DFT results

When NiCp2 adsorbed on amorphous SiO2 with 4.1 OH per nm² (coverage 0.69 per nm², intact) is calculated with RPBE-D3//r²SCAN+rVV10 (remark: the same calculation in r2SCAN+rVV10 missed its lab check; one small patch, and a learned potential made the glass; the surface is metastable, as it has a lower form), the electronic adsorption energy ΔE_ads, exothermic negative is -0.84 eV. When NH3(ads) on Ti5Si3(0001) with Si/Ti termination is calculated with r²SCAN+rVV10//rev-vdW-DF2 (remark: the same calculation in rev-vdW-DF2 missed its lab check; run without spin, with rev-vdW-DF2's change with spin added; the program warned about an electronic state), the adsorbate binding energy (negative = attractive) is -1.37 eV. We ran rev-vdW-DF2 on NH3 on unpassivated RuAl(110) (coverage 1.00 per nm², intact) (remark: the same calculation in r2SCAN+rVV10 missed its lab check) and found that its electronic adsorption energy ΔE_ads, exothermic negative is -1.07 eV. When GaMe3 adsorbed on hydroxylated anatase TiO2(001), with 4.7 terminal OH per nm² (coverage 0.78 per nm², intact) is calculated with ωB97M-V//r²SCAN+rVV10 (remark: not checked against measurements; the real surface's reconstruction is left out), the electronic adsorption energy ΔE_ads, exothermic negative is -0.91 eV. When the cyclo-CH(CH3)CH2CH2CH2CH2 adsorption structure on Rh(111) is calculated with r²SCAN+rVV10//rev-vdW-DF2 (remark: the same calculation in rev-vdW-DF2 missed its lab check; the slab's lower magnetic state isn't used), the adsorbate binding energy (negative = attractive) is -0.98 eV and the formation energy with CH4(g) and H2(g) as reference states is 3.57 eV. When atomic N adsorbed on amorphous HfO2 with 6.7 F per nm² (coverage 0.84 per nm²) is calculated with HSE06-D3//r²SCAN+rVV10 (remark: not checked against measurements; one small patch, and a learned potential made the glass; the surface is metastable, as it has a lower form; a bond of the surface opens), the electronic adsorption energy ΔE_ads, exothermic negative is -1.71 eV and the E_ads (vs. ½ N2) is 3.20 eV. When CO adsorbed on Al-terminated γ-TiAl(110) is calculated with r²SCAN+rVV10//rev-vdW-DF2 (remark: the same calculation in rev-vdW-DF2 missed its lab check; the slab's lower magnetic state isn't used), the adsorbate binding energy (negative = attractive) is -1.69 eV and the ΔEf (vs. CH4(g), H2O(g), H2(g)) is 1.38 eV. We ran HSE06-D3//r²SCAN+rVV10 on Mo(C6H6)2 adsorbed on β-Si3N4(0001) with 6.0 NH2 and 6.0 NH per nm² (coverage 0.67 per nm², intact) (remark: not checked against measurements) and found that its electronic adsorption energy ΔE_ads, exothermic negative is -0.67 eV. We ran HSE06-D3//r²SCAN+rVV10 on Ti(NMe2)4 adsorbed on Si(100)-(2×1), with one H on each dimer atom (coverage 0.85 per nm², intact) (remark: not checked against measurements) and found that its electronic adsorption energy ΔE_ads, exothermic negative is -0.76 eV. When CH3CN(ads) on TiN(100) with N/Ti termination is calculated with r²SCAN+rVV10//rev-vdW-DF2 (remark: the same calculation in rev-vdW-DF2 missed its lab check), the adsorbate binding energy (negative = attractive) is -0.75 eV and the ΔEf (vs. CH4(g), NH3(g), H2(g)) is 3.08 eV. When TaI5 adsorbed on bare Cu(111) (coverage 1.14 per nm², intact) is calculated with r²SCAN+rVV10 (remark: this method missed its lab check), the electronic adsorption energy ΔE_ads, exothermic negative is -4.00 eV. When (CH3)2NNH2 adsorbed on Ru(0001) precovered with 1.3 dmbd per nm² (1.59 nm² cell, dmbd: 2,3-dimethylbutadiene) is calculated with rev-vdW-DF2 (remark: this method missed its lab check on clean surfaces), the adsorbate binding energy (negative = attractive) is -1.47 eV. When MoOI2 adsorbed on Mo(110) precovered with 8.0 O per nm² (1.12 nm² cell) is calculated with optB88-vdW//rev-vdW-DF2 (remark: the same calculation in rev-vdW-DF2 missed its lab check on clean surfaces; the layer rearranges into a higher form than its reference, and a lower one may exist), the adsorbate binding energy (negative = attractive) is -4.32 eV. When AlMe2Cl adsorbed on bare α-Al2O3(1-102) (coverage 0.82 per nm², intact) is calculated with RPBE-D3//r²SCAN+rVV10 (remark: not checked against measurements; counts from the monomer, though the vapour can be largely dimers), the electronic adsorption energy ΔE_ads, exothermic negative is -2.59 eV. When SiCl2F2 adsorbed on Si-terminated Mo3Si(110) is calculated with rev-vdW-DF2 (remark: this method missed its lab check), the adsorbate binding energy (negative = attractive) is -0.35 eV and the ΔEf [HF(g)/SiH4(g)/HCl(g)/H2(g) reference] is -4.48 eV. We ran r²SCAN+rVV10 on Hf(OtBu)4 adsorbed on bare W(110) (coverage 0.67 per nm², intact) (remark: this method missed its lab check) and found that its electronic adsorption energy ΔE_ads, exothermic negative is -3.38 eV.